PET-OMAD-S (machine-learned potential) gives rock-salt yttrium antimonide (Fm-3m) a shear modulus (Hill average) of 35.28 GPa, a Young's modulus (Hill average) of 90.24 GPa, an elastic constant C11 of 160.8 GPa, an elastic constant C12 of 21.62 GPa, an elastic constant C44 of 21.56 GPa and a highest zone-centre vibration of the computed cell of 169.2 cm⁻¹.